TASK on r²SCAN geometries predicts that BP (F-43m) with Be on 1.56% of the B sites (6.7×10²⁰ cm⁻³) (periodic array of neutral dopants, at the undoped r2SCAN lattice, no spin-orbit coupling) (remark: the same calculation in HSE06 missed its lab check) has a calculated carrier-induced bandgap shift at matched hole density (undoped host, uniform neutralising background) of 0.010 eV, an optical effective mass of the undoped host with the same number of holes in a jellium background of 0.354 mₑ and an unscreened ħω_p (undoped host, same hole concentration in jellium) of 1.62 eV.

r2SCAN predicts that In2O3 (Ia-3) with Br on 2.08% of the O sites (9.5×10²⁰ cm⁻³) (periodic array of neutral dopants, at the undoped r2SCAN lattice, no spin-orbit coupling) (remark: the same calculation in HSE06 missed its lab check) has a calculated host band gap change from the same number of free electrons alone (jellium countercharge, no dopant atoms) of -0.020 eV, an increase in the absorption threshold energy on adding the same number of electrons to the undoped host in jellium of 1.206 eV, a m*e,opt of the undoped host at matched carrier density with jellium compensation of 0.388 mₑ and an unscreened ħω_p (undoped host, same electron count, jellium background) of 1.84 eV.

r2SCAN gives bulk GaSb (F-43m) in which 1.56% of the gallium sites are occupied by cadmium (impurity density 2.7×10²⁰ cm⁻³) (without spin-orbit coupling, r2SCAN+rVV10 cell size and shape kept as before doping, periodically spaced neutral dopants) (remark: the same calculation in HSE06 missed its lab check) a calculated carrier-induced bandgap shift at matched hole density (undoped host, uniform neutralising background) of 0.000 eV, an absorption-edge blueshift for the pristine host with as many holes and a uniform compensating background of 0.308 eV, an optical effective mass of the undoped host with the same number of holes in a jellium background of 0.305 mₑ and an unscreened ħω_p (undoped host, same hole concentration in jellium) of 1.12 eV.

r2SCAN gives I_Se-doped wurtzite CdSe (P63mc, 2.78% of Se sites, 4.9×10²⁰ cm⁻³) (without spin-orbit coupling, r2SCAN+rVV10 cell size and shape kept as before doping, periodically spaced neutral dopants) (remark: the same calculation in HSE06 missed its lab check) a calculated host band gap change from the same number of free electrons alone (jellium countercharge, no dopant atoms) of -0.014 eV, an increase in the absorption threshold energy on adding the same number of electrons to the undoped host in jellium of 1.230 eV, a m*e,opt of the undoped host at matched carrier density with jellium compensation of 0.332 mₑ and an unscreened ħω_p (undoped host, same electron count, jellium background) of 1.42 eV.

TASK on r²SCAN geometries gives cubic In2O3 (space group Ia-3) in which Zr replaces 1.56% of the In atoms (4.8×10²⁰ cm⁻³) (periodic supercell, dopant charge state q = 0, site next to 6 O, undoped r2SCAN cell parameters, site point group 2, SOC not included) (remark: the same calculation in HSE06 missed its lab check; another form is close in energy, and other methods may prefer it) a calculated host band gap change from the same number of free electrons alone (jellium countercharge, no dopant atoms) of -0.025 eV, an increase in the absorption threshold energy on adding the same number of electrons to the undoped host in jellium of 0.746 eV, a m*e,opt of the undoped host at matched carrier density with jellium compensation of 0.344 mₑ and an unscreened ħω_p (undoped host, same electron count, jellium background) of 1.38 eV.

r²SCAN on r²SCAN+rVV10 geometries gives 2H-MoSe2 (P63/mmc) with Sb on 1% of the Se sites (3.2×10²⁰ cm⁻³) (bulk layered crystal, periodic array of neutral dopants, at the undoped r2SCAN+rVV10 lattice, no spin-orbit coupling) (remark: the same calculation in HSE06 missed its lab check) a calculated carrier-induced bandgap shift at matched hole density (undoped host, uniform neutralising background) of 0.004 eV, an optical effective mass of the undoped host with the same number of holes in a jellium background of 0.963 mₑ and an unscreened ħω_p (undoped host, same hole concentration in jellium) of 0.680 eV.

HSE06 on r²SCAN geometries gives GaAlAs2 (space group P-4m2) with 12.5% of the Al atoms replaced by Zn (1.4×10²¹ cm⁻³) (ordered-alloy model without spin-orbit coupling, periodic arrangement of neutral dopant atoms, undoped bulk r2SCAN cell dimensions) (remark: this method missed its lab check) a calculated carrier-induced bandgap shift at matched hole density (undoped host, uniform neutralising background) of -0.009 eV, an absorption-edge blueshift for the pristine host with as many holes and a uniform compensating background of 0.376 eV, an optical effective mass of the undoped host with the same number of holes in a jellium background of 0.494 mₑ and an unscreened ħω_p (undoped host, same hole concentration in jellium) of 1.95 eV.

LAK on r²SCAN geometries predicts that InGaZnO4 (R3m) with Sn on 4% of the Zn sites (4.9×10²⁰ cm⁻³) (crystal with Ga and Zn in separate layers, periodic array of neutral dopants, at the undoped r2SCAN lattice, no spin-orbit coupling) (remark: the same calculation in HSE06 missed its lab check) has a calculated host band gap change from the same number of free electrons alone (jellium countercharge, no dopant atoms) of 0.012 eV, an increase in the absorption threshold energy on adding the same number of electrons to the undoped host in jellium of 1.133 eV, a m*e,opt of the undoped host at matched carrier density with jellium compensation of 0.415 mₑ and an unscreened ħω_p (undoped host, same electron count, jellium background) of 1.81 eV.

LAK on r²SCAN geometries predicts that bulk GaP (F-43m) in which 1.56% of the gallium sites are occupied by silicon (impurity density 3.9×10²⁰ cm⁻³) (periodically repeated neutral dopants, lattice constants fixed at the undoped r2SCAN values, no SOC) (remark: the same calculation in HSE06 missed its lab check) has a calculated host band gap change from the same number of free electrons alone (jellium countercharge, no dopant atoms) of 0.001 eV.

r2SCAN gives hexagonal ZnO (P63mc) in which Nb substitutes for 1.39% of the Zn (dopant concentration 5.9×10²⁰ cm⁻³) (periodic array of neutral dopants, undoped r2SCAN lattice, site symmetry m, no SOC) (remark: the same calculation in HSE06 missed its lab check; another form is close in energy, and other methods may prefer it) a calculated host band gap change from the same number of free electrons alone (jellium countercharge, no dopant atoms) of -0.025 eV, an increase in the absorption threshold energy on adding the same number of electrons to the undoped host in jellium of 1.335 eV, a m*e,opt of the undoped host at matched carrier density with jellium compensation of 0.469 mₑ and an unscreened ħω_p (undoped host, same electron count, jellium background) of 1.86 eV.

HSE06 on r²SCAN geometries gives GaAlAs2 (P-4m2) with Be on 12.5% of the Al sites (1.4×10²¹ cm⁻³) (ordered alloy, periodic array of neutral dopants, at the undoped r2SCAN lattice, no spin-orbit coupling) (remark: this method missed its lab check) a calculated carrier-induced bandgap shift at matched hole density (undoped host, uniform neutralising background) of -0.009 eV, an absorption-edge blueshift for the pristine host with as many holes and a uniform compensating background of 0.376 eV, an optical effective mass of the undoped host with the same number of holes in a jellium background of 0.494 mₑ and an unscreened ħω_p (undoped host, same hole concentration in jellium) of 1.95 eV.